Calculated properties

r²SCAN predicts that the spinel zinc thioaluminate(111) surface (top layer a half-occupied layer of Al, then S) has a surface energy of 0.7 J/m². r²SCAN predicts that the (100) surface of La2PdGa7 (P4mm) (ending in LaGa4 over LaPdGa3) has a work function of 3.9 eV.